Simulation summary

At the PET-OMat-S (machine-learned potential) level, rhombohedral Cd3MgS2Se2 (R3m) (+2% biaxial strain in (0001), no Poisson relaxation) (remark: without LO-TO splitting) shows a highest phonon wavenumber at q = 0 (without LO–TO splitting) of 263 cm-1.

At the AM05 level, AuPd2In (I4/mmm) shows a ΔH_f of -0.4 eV/atom.